Simulation summary

Q: What does transition-state theory on optB88-vdW//r2SCAN+rVV10 give for the reaction O-H* + PCl3 → O-PCl2* + HCl on amorphous SiO<sub>2</sub> surface with an OH density of 4.1 nm⁻² (1.45 nm² supercell, gas pressure 10 Pa) (remark: not checked against measurements; one patch of a glass that a learned potential made; the slab has a lower form)?
A: The Arrhenius desorption energy E<sub>des</sub> of the gaseous product, T = 250 °C is 0.30 eV and the log10 of the rate coefficient for desorption of the gaseous product in s⁻¹ at 250 °C is 12.3.